Computed values

We ran PBEsol on a single Pb adatom on Cu(110) (remark: the same calculation in r2SCAN+rVV10 missed its lab check on metal adatoms) and found that its adatom adsorption energy, E_ads = E(slab+atom) − E(slab) − E(atom) is -4.146 eV.